- Br2Cl4In2U (space group C2/m): r2SCAN+U mean Bader basin volume (In) 34.1 Å³, mean Bader basin volume (U) 19.4 Å³, mean Bader basin volume (Br) 40.5 Å³, mean Bader basin volume (Cl) 32.7 Å³
- YMgPd5As2 (space group P4/mmm): DFT (r2SCAN) mean Bader basin volume (Y) 15.5 Å³, mean Bader basin volume (Mg) 5.7 Å³, mean Bader basin volume (Pd) 19.0 Å³, mean Bader basin volume (As) 18.0 Å³
- Y-Ir-Pd compound Y3Ir2Pd (space group Cmmm): DFT (r2SCAN) mean Bader basin volume (Y) 14.2 Å³, mean Bader basin volume (Ir) 27.5 Å³, mean Bader basin volume (Pd) 24.6 Å³
- Cl4I2Rb2Th (space group I4/mmm): r2SCAN+rVV10 mean Bader basin volume (Rb) 31.8 Å³, mean Bader basin volume (Th) 20.5 Å³, mean Bader basin volume (I) 51.0 Å³, mean Bader basin volume (Cl) 36.2 Å³
- Mn4Ni4GeSi3 (space group Pm): DFT (r2SCAN) mean Bader basin volume (Mn) 11.0 Å³, mean Bader basin volume (Ni) 12.3 Å³, mean Bader basin volume (Ge) 15.0 Å³, mean Bader basin volume (Si) 13.0 Å³
- RbSrFe2Br8 (rubidium strontium iron bromide) (space group P1): r2SCAN+U+rVV10 mean Bader basin volume (Rb) 29.9 Å³, mean Bader basin volume (Sr) 19.7 Å³, mean Bader basin volume (Fe) 13.1 Å³, mean Bader basin volume (Br) 39.9 Å³
- Ca3PtSn3 (space group C2/m): DFT (r2SCAN) mean Bader basin volume (Ca) 15.3 Å³, mean Bader basin volume (Pt) 31.3 Å³, mean Bader basin volume (Sn) 36.9 Å³
- Sc-Ir-Zn compound ScIrZn2 (space group I4/mmm): DFT (r2SCAN) mean Bader basin volume (Sc) 9.8 Å³, mean Bader basin volume (Ir) 22.9 Å³, mean Bader basin volume (Zn) 13.9 Å³